DFT results

crystal; symmetry; functional; result
AlSBr; Pca2₁; r2SCAN+rVV10; "average partial charge on aluminum by Bader partitioning 2.35 e; average partial charge on sulfur by Bader partitioning -1.59 e; average partial charge on bromine by Bader partitioning -0.76 e"
BiInAg₁₄; P4/mmm; DFT (r2SCAN); "average partial charge on silver by Bader partitioning -0.04 e; average partial charge on indium by Bader partitioning 0.41 e; average partial charge on bismuth by Bader partitioning 0.19 e"
K₂Cl₃F₆; P1̄; DFT (r2SCAN); "average partial charge on potassium by Bader partitioning 0.92 e; average partial charge on chlorine by Bader partitioning 0.51 e; average partial charge on fluorine by Bader partitioning -0.56 e"
Zr3Mn2Pd; P4/mmm; DFT (r2SCAN); "average partial charge on zirconium by Bader partitioning 1.03 e; average partial charge on manganese by Bader partitioning -0.84 e; average partial charge on palladium by Bader partitioning -1.41 e"
Li₄SeO₅; C2/c; DFT (r2SCAN); "average partial charge on lithium by Bader partitioning 0.90 e; average partial charge on selenium by Bader partitioning 2.91 e; average partial charge on oxygen by Bader partitioning -1.30 e"
LaAgGa; Pmma; DFT (r2SCAN); "average partial charge on lanthanum by Bader partitioning 1.49 e; average partial charge on silver by Bader partitioning -0.72 e; average partial charge on gallium by Bader partitioning -0.76 e"
Ga₄Pt₃NiSr₂; P4̄m2; DFT (r2SCAN); "average partial charge on strontium by Bader partitioning 1.43 e; average partial charge on nickel by Bader partitioning -0.30 e; average partial charge on platinum by Bader partitioning -1.37 e; average partial charge on gallium by Bader partitioning 0.39 e"
Sr2MgAu2Zn; Ibam; DFT (r2SCAN); "average partial charge on strontium by Bader partitioning 1.33 e; average partial charge on magnesium by Bader partitioning 1.43 e; average partial charge on gold by Bader partitioning -2.07 e; average partial charge on zinc by Bader partitioning 0.05 e"
AgNi₂Sc₃; P4/mmm; DFT (r2SCAN); "average partial charge on scandium by Bader partitioning 1.49 e; average partial charge on nickel by Bader partitioning -1.61 e; average partial charge on silver by Bader partitioning -1.25 e"
KSbC₂O₆; C2/c; DFT (r2SCAN); "average partial charge on potassium by Bader partitioning 0.90 e; average partial charge on antimony by Bader partitioning 2.07 e; average partial charge on carbon by Bader partitioning 2.32 e; average partial charge on oxygen by Bader partitioning -1.27 e"
ZnMnTiP₃O₁₂; Cc; r2SCAN+U; "average partial charge on zinc by Bader partitioning 1.48 e; average partial charge on manganese by Bader partitioning 1.98 e; average partial charge on titanium by Bader partitioning 2.48 e; average partial charge on phosphorus by Bader partitioning 3.90 e; average partial charge on oxygen by Bader partitioning -1.47 e"
Al₂Co₃Si₃; P1̄; DFT (r2SCAN); "average partial charge on cobalt by Bader partitioning -1.33 e; average partial charge on aluminum by Bader partitioning 1.99 e; average partial charge on silicon by Bader partitioning 0.01 e"